Computed values

formula, symmetry, case, theory, distance between the Ta-Ta neighbours that the load stretches most (at 45.5% shear strain) [Å]
Ta, Im-3m, pure shear stress on the (112) plane in the [11-1] direction, r²SCAN, 3.750